{"formula": "Cu₃Ga₃Te₄Se₂", "sg": "C2", "xc": "r2SCAN+rVV10", "density ρ [g/cc]": 5.90, "energy relative to competing phases [meV per atom]": 17, "cohesive energy per atom [eV/atom]": 3.46}